First-principles data

Task: estimate the PET-OMat-S (machine-learned potential) result for Cu₂Sr₂Zn(100) (space group Immm) (6.3 Å thick film).
Answer: surface energy 0.60 J/m²

Task: estimate the r2SCAN result for Cs substituting for Ba in Ba2Nb5O9 (space group P4/mmm) (1 in 4).
Answer: substitution energy 2.52 eV

Q: What does PBEsol give for a Sn_Pt center in L12 Fe₃Pt (substituted fraction x = 1/8)?
A: The substitution energy is 0.40 eV.

Q: What does LDA give for a neutral Ni_Mg center in MgNiSi (space group P4/nmm) (48-atom supercell, referenced to the pure elements) (remark: doubtful: it includes the strain energy of another functional's geometry)?
A: The defect formation energy is 1.11 eV.

Task: estimate the HSE06 result for a neutral Hf_Pd center (12-fold site) in Hf₃Pd₄ (space group R3̄) (Hf-rich case, periodic cell with 28 atoms) (remark: doubtful: it includes the strain energy of another functional's geometry).
Answer: defect formation energy 1.70 eV

Task: estimate the r2SCAN result for the (100) surface of TaNiSi (space group Pnma) (6.2 Å film).
Answer: density of states within about 0.2 eV of the Fermi level 0.872 states/eV per atom

Task: estimate the BLYP result for a La_Ba center in BaZn₂ (space group Imma) (substituted fraction x = 1/8).
Answer: density of states within about 0.4 eV of the Fermi level 0.693 states/eV per atom

Q: What does TASK give for BaFeIO₆ (space group P312) (remark: not the ground state; doubtful)?
A: The hole mass (harmonic mean over directions) is 3.920 m_e.

Q: What does PBEsol give for BaSSe₂ (space group P4̄2₁m)?
A: The shear modulus (Hill average) is 20.88 GPa, the Young's modulus (Hill average) is 52.49 GPa, the elastic constant C11 is 53.75 GPa, the elastic constant C12 is 34.15 GPa and the elastic constant C13 is 22.96 GPa.

Task: estimate the r2SCAN+D3(BJ)-ATM result for an In_Cd center (site 3 of 4) in Cd₂SeTe (space group Cm) (substituted fraction x = 1/16).
Answer: substitution energy 0.92 eV

Task: estimate the optB88-vdW result for K₅LiSb₂ (space group R3̄m).
Answer: theoretical band gap 0.61 eV

Task: estimate the PBEsol result for a neutral Pt_Si center (next to 4 Mo and 2 Pt) in MoPt₂Si₃ (space group Pmc2₁) (24-atom supercell, referenced to the pure elements).
Answer: defect formation energy 2.66 eV

Task: estimate the AM05 result for Sn2Ge5Si (space group Pm).
Answer: density of states within about 0.4 eV of the Fermi level 0.076 states/eV per atom

Q: What does OFR2 give for NiRuScZn (space group F4̄3m)?
A: The density of states within about 0.2 eV of the Fermi level is 0.675 states/eV per atom and the mean Fermi velocity is 4.049 10⁵ m/s.

Q: What does optB88-vdW give for a Sn_Bi center in BiInPt₅ (space group P4/mmm) (substituted fraction x = 1/4) (remark: doubtful: it includes the strain energy of another functional's geometry)?
A: The substitution energy is -1.06 eV.

Task: estimate the PBEsol result for a neutral O interstitial in HfNb2IrO8 (space group Cmmm) (24-atom cell).
Answer: density of states within about 0.4 eV of the Fermi level 0.141 states/eV per atom

Task: estimate the TASK result for the (100) surface of SrAuP (space group I-4m2) (4.3 Å film).
Answer: ionization potential 1.64 eV

Task: estimate the TM result for GeNiZr₄ (space group I422).
Answer: density of states within about 0.4 eV of the Fermi level 1.127 states/eV per atom

Q: What does HSE06 give for AsB₈N₃P₄ (space group Pmm2)?
A: The theoretical widest gap near the Fermi level is 1.323 eV and the theoretical gap between filled and empty levels is 1.323 eV.

Task: estimate the rVV10 result for an In_Sn center in SSeSn (space group P6₃mc) (substituted fraction x = 1/8) (remark: doubtful: it relaxed to a cell whose proportions differ from the given one's by over 8%).
Answer: substitution energy 0.37 eV

Q: What does r2SCAN give for a Br_S center in Cu₂GeS₂Te₂Zn (space group C2) (substituted fraction x = 1/8)?
A: The lattice constant a is 12.84 Å, the lattice constant b is 5.653 Å, the lattice constant c is 5.696 Å, the mean distance from the doped site to its 4 nearest neighbours is 2.647 Å and the change in volume per atom is 2.489 %.

Task: estimate the HSE06 result for C₅PtTi₇ (space group R3̄m) (dopant pair: middle) (remark: doubtful: it includes the strain energy of another functional's geometry).
Answer: interaction energy of the pair (negative for attraction) -0.568 eV

Q: What does BEEF-vdW give for a W_Pt center (11-fold site) in GePt₂ (space group P31m) (substituted fraction x = 1/18)?
A: The density of states within about 0.4 eV of the Fermi level is 0.346 states/eV per atom.

Q: What does r2SCAN+D3(BJ) give for a neutral Oᵢ center in Al₃Ga₄N₈Sc (space group Cm) (32-atom supercell, referenced to the pure elements)?
A: The defect formation energy is 0.32 eV.